Calculated properties

r2SCAN meta-GGA run on tetragonal SiO₂ [I-42d] finished: formation energy = -3.02 eV/atom; vs experiment: SiO2 (alpha, P3121): formation enthalpy = -910.94 kJ/mol (298 K)
r2SCAN meta-GGA run on tetragonal Mg₂Ir₅BeB₂ [P4/mbm] finished: volume = 12.2 Å³/atom
r²SCAN+rVV10 run on Na2Ti3O7 [P21/m] finished: formation energy = -3.06 eV/atom; vs experiment: formation enthalpy = -3481.9 kJ/mol, or -3.0073 eV/atom (monoclinic, 298 K)
phonons alone in PBEsol, at 300 K run on hexagonal ordered LaNiAs₀.₅P₀.₅ [P-6m2] finished: mean free path of electrons at 300 K = 8.5 nm